Simulation summary

Compound  Symmetry  Theory  Remark  Result
trigonal HgZn3SeTe3  P3m1  PBEsol+D3(BJ)  -  heat of formation -0.28 eV/atom
hexagonal KBeAs  P-6m2  vdW-DF2  without LO-TO splitting  highest phonon wavenumber at q = 0 (without LO–TO splitting) 496 1/cm